DFT results

r2SCAN gives interstitial O at the coincidence interface of IrAl(110) with O-terminated α-quartz SiO2(0001) (most favorable segregation site, 1 solute per 1.27 nm², supercell with 10:6 surface cells, rotation angle 0°, in-plane strains in SiO₂ of 1.4% and -0.6%) (remark: an idealized interface, with no sites tried inside the SiO2; the partner has distorted; the host has moments that may be an artifact) a shortest O-Al distance from the solute of 1.79 Å, a Bader charge of the O solute of -1.75 e and a Voronoi volume of the O solute of 12.8 Å³.